Formula, Space group, Theory, E_f [eV atom⁻¹]
FeHPO4·H2O, P21, r²SCAN+U, -1.72
LaOsIrB2, Fdd2, PBE, -0.63
CeCrOsO6, "P21/c, monoclinic", r²SCAN+U, -2.36
MnFeO3, "C2, monoclinic", PBE+U, -1.76
PCl9, P-421m, r²SCAN+D4, -0.55
ZrTcSi, "Pnma, orthorhombic", r2SCAN, -0.80
cubic EuHfO3, -, PBE, -3.23
antiperovskite Sc3InC, -, r2SCAN, -0.81